| compound | symmetry | case | functional | remark | ΔHf [eV atom⁻¹] |
|---|---|---|---|---|---|
| Br22 C10 | No. 2 | - | SOGGA | doubtful: it includes the strain energy of another functional's geometry | 0.23 |
| UPtP2 | P4/nmm | - | HSE06 hybrid DFT | doubtful: it includes the strain energy of another functional's geometry | -0.97 |
| Mo1 Nb4 V4 | No. 139 | - | PET-OMat-S (machine-learned potential) | - | 0.04 |
| FeCo2Ir2ZnGa2 | P4mm | - | MACE-MPA-0 (machine-learned potential) | - | -0.24 |
| Ge1 Nb2 Si2 Ta1 Ti3 | No. 8 | - | DFT (PBEsol) | - | -0.67 |
| SrAgTeBr | P4/nmm | - | r2SCAN meta-GGA | - | -1.43 |
| Al3 V1 Zr2 | No. 166 | ferromagnetic configuration | DFT (PBEsol) | - | -0.41 |
| Ba2 Nb3 O8 | No. 12 | - | r2SCAN meta-GGA | - | -2.92 |
| InAl3SbAs3 | P3m1 | - | r2SCAN meta-GGA | - | -0.43 |
| Sn4ZnTe5 | R-3m | - | DFT (PBEsol) | - | -0.25 |
| Mo1 Ni1 Sb2 | No. 194 | - | MACE-MPA-0 (machine-learned potential) | - | -0.04 |
| Sc10FeRu | P-1 | - | MACE-MPA-0 (machine-learned potential) | - | -0.12 |